formula & symmetry & system & theory & result \\
\hline
Ba2LaTaO6 & R-3 & P substituting for O, 1 in 18 & HISS & calculated highest occupied to lowest unoccupied eigenvalue gap 1.199 eV; total spin moment per cell 1 μB; largest local spin magnetic moment μ_spin 0.550 μB \\
GaIn2As3 & Pm & Sn substitutional on As (site 3 of 6), 1 in 12 & HSE06 & calculated highest occupied to lowest unoccupied eigenvalue gap 0.000 eV \\